First-principles data

- the reaction AlF2I* → AlFI* + F* on Al/Co-terminated CoAl(110): harmonic transition-state theory on rev-vdW-DF2 (remark: this method missed its lab check on barriers; a bond is so stretched that an adsorbate may be little more than its pieces) common logarithm of the rate constant of the back reaction in s⁻¹ per site, at 300 °C and unit coverages 3.5